Simulation summary

We ran TASK on a regular As-As bond with added H and OH near the interface of Al2O3 on As-terminated In0.5Ga0.5As(001) (distance from interface 1 1.2 Å, within In0.5Ga0.5As, upper (001) face ending in As and adjoining Al2O3) (remark: one site in one model; a metastable level in HSE06; a lower structure may be missing; the same calculation in HSE06 missed its lab check) and found that its transition level above valence band of In0.5Ga0.5As (-1/-2) is 0.15 eV.